Simulation summary

TaCo4Ti5 in #123 by MS-PBEl (remark: doubtful: it includes the strain energy of another functional's geometry) -> formation energy per atom -0.30 eV atom⁻¹
HfAg8 in #139 by SevenNet-0 (machine-learned potential) -> formation energy per atom 0.02 eV atom⁻¹